DFT results

Q: What does r²SCAN-L give for La<sub>4</sub>Ni<sub>8</sub>AgAuSb<sub>6</sub> (space group I-42m, No. 121) (remark: doubtful: it includes the strain energy of another functional's geometry)?
A: The energy relative to the composition-weighted average of La<sub>2</sub>Ni<sub>4</sub>AuSb<sub>3</sub> and La<sub>2</sub>Ni<sub>4</sub>AgSb<sub>3</sub> in their P-4m2 forms is -0.567 meV/atom.